Computed values

[r2SCAN+rVV10] Na2ZrSnSe4 (space group P2/m): electric field gradient Vzz at Zr = -6.38 ×10²¹ V/m², quadrupole asymmetry parameter for zirconium = 0.13, modulus of the zirconium nuclear quadrupole coupling e²Qq/h = 27.1 MHz, highest ν_NQR(Zr) = 8.12 MHz, electric field gradient Vzz at Sn = 1.96 ×10²¹ V/m², quadrupole asymmetry parameter for tin = 0.00
[r2SCAN+U] MoV2HfO6 (space group No. 146): bulk modulus B0 = 194 GPa